Calculations on CoPSe (P213) with PBEsol+DMFT yield a largest long-lived d-shell local moment in the paramagnetic state of 0.000 Bohr magnetons and an instantaneous d-shell moment (maximum over sites) of 1.322 Bohr magnetons.